Simulation summary

1. substitutional B on the Si site with added H near the HfO2/Si(001) interface, 0.0 Å into the amorphous HfO2 from interface 1, the upper (001) face of silicon against HfO2: HSE06 (remark: one site in one model; the passivant doesn't stay bonded at the defect; not checked against measurements) binding energy relative to interstitial H at a depth of 7.9 Å in the Si (positive if bound) with the Fermi level at the Si conduction band minimum 1.44 eV